Q: What does rev-vdW-DF2 give for CHNH2(ads) → CNH2(ads) + H(ads) on the Ru(10-15) surface (remark: this method missed its lab check)?
A: The activation barrier from the adsorbed reactant is 0.24 eV.

Q: What does r2SCAN+rVV10//rev-vdW-DF2 give for the reaction CNH2* → CNH* + H* on Mo(321) (remark: the same calculation in rev-vdW-DF2 missed its lab check)?
A: The activation barrier from the adsorbed reactant is 1.01 eV.

Task: estimate the optB88-vdW//rev-vdW-DF2 result for *C2H5 → *CH3CH + *H on the N/Ti-terminated TiN(100) facet (remark: the same calculation in rev-vdW-DF2 missed its lab check).
Answer: activation barrier from the adsorbed reactant 1.97 eV

Q: What does optB88-vdW//rev-vdW-DF2 give for the reaction Al(CH3CH(CH2)CH3)2(N(CH3)2)* → Al(CH3CH(CH2)CH3)2* + N(CH3)2* on Al-terminated Al3Ta(110) (remark: the same calculation in rev-vdW-DF2 missed its lab check)?
A: The activation barrier from the adsorbed reactant is 0.75 eV and the energy of the transition state relative to the gas-phase reactant is -1.38 eV.